Task: estimate the r2SCAN meta-GGA result for the (100) facet of Ga2ZnCo4Fe4Ti [I-4m2].
Answer: work function 4.59 eV

Q: What does GGA-PBEsol give for the (10-13) facet of Mo2TiC2 [P-3m1]?
A: The work function is 4.10 eV.

Q: What does r2SCAN meta-GGA give for the (131) facet of NiTbSi2 [Cmcm] (non-spin-polarized)?
A: The work function is 4.04 eV.

Task: estimate the GGA-PBEsol result for the (10-1) facet of Sc4Y2SiS5 [C2/m].
Answer: work function 2.99 eV

Task: estimate the r2SCAN meta-GGA result for the (113) facet of AlZnRu2Sc4 [P4/mmm].
Answer: work function 3.59 eV

Q: What does r²SCAN+U give for the (001) facet of SrSeF [C2/m]?
A: The work function is 6.57 eV.

Q: What does r2SCAN meta-GGA give for the (001) facet of CoYC [P42/mmc]?
A: The work function is 1.97 eV.

Q: What does r2SCAN meta-GGA give for the (11-20) surface of Ta4WGa3C [P6322]?
A: The work function is 4.68 eV.